Computed values

We ran DFT (r2SCAN) on the (101) surface of Ta2W2B (space group Cmcm) and found that its work function is 4.8 eV.
When the (001) surface of LaPb3O (space group P4/nmm) is calculated with DFT (r2SCAN), the work function is 3.7 eV.